Computed values

1. bare, unpassivated (111) Cu2O, Si atom (in C6H16NSi; bonded to 2 H and N, and to O and Cu of the surface) of reacted SiH3(NiPr2) (split into C6H16NSi (on Cu and O) and H (on Cu)), adsorbed at a surface density of 0.81 × 10¹⁴ per cm²: PBEsol ΔSCF on r2SCAN+rVV10 geometries (remark: its lab check passed, but had no case like this; another termination may be more stable; the surface is metastable, as it has a lower form; includes a rearrangement of the slab; other products may be lower) core-level Si 2p3/2 binding energy (from the vacuum level of the adsorbate-free surface, calibrated to one measured line) 106.65 eV